First-principles data

Ba₂Au₂Sn [No. 71], +1.5% isotropic strain within the (100) plane by DFT-r2SCAN (remark: without LO-TO splitting) → highest phonon wavenumber at q = 0 (without LO–TO splitting) 99 cm^-1
Y₂ScAg₃ [No. 123], fixed Y₂ScCu₃ cell by DFT-PBEsol → N(E) within ~0.2 eV of E_F 0.723 states/eV per atom, orientationally averaged unscreened plasma frequency 5.147 eV, in-plane Drude plasma frequency 5.459 eV, c-axis Drude plasma frequency 4.458 eV, orientation-averaged ρλ product 10.04 10⁻¹⁶ Ω m², ab-plane ρ × λ 9.060 10⁻¹⁶ Ω m²
Ni5PtCo2 [I4/mmm] by DFT-PBEsol → net spin moment 0.89 μB per atom
Ba₄Mg₂AgAuSn₄ [No. 44] by DFT-HSE06 → N(E) within ~0.4 eV of E_F 0.666 states/eV per atom
IrAlCu₆ [No. 123] by DFT-r2SCAN → N(E) within ~0.2 eV of E_F 0.253 states/eV per atom
LaY₃O₆ [No. 8] by DFT-PBEsol → ω_max(Γ) of the simulation cell 581.4 cm^-1, energy of mixing ΔE_mix (reference states: La₂O₃ and Y₂O₃, both in space group P3̄m1) 16.60 meV atom⁻¹
ordered CuS₀.₅Te₀.₅ [No. 115], +0.8% isotropic strain within the (100) plane by DFT (LDA) → V/N 19.9 Å³ per atom
AgSnGaF₆ [No. 149], under 10 GPa by DFT-HSE06 → calculated band gap E_g 3.58 eV
KLaSe2 [P-3m1] by DFT-PBEsol → V/N 32.0 Å³ per atom
Ba₂SrCdS₄ [No. 10] by DFT-HSE06 → average electron effective mass 0.25 m0
CaIn₂As₂ [No. 166] by GW (G0W0@r²SCAN) → calculated direct band gap 0.480 eV
Y3CoZn2 [P4/mmm] by DFT-r2SCAN → N(E) within ~0.2 eV of E_F 0.631 states/eV per atom, spin polarization near the Fermi level -10.75 %, Voigt–Reuss–Hill shear modulus 38.99 GPa, Young's modulus (Voigt–Reuss–Hill average) 98.14 GPa, stiffness matrix element C11 111.3 GPa, stiffness matrix element C12 43.81 GPa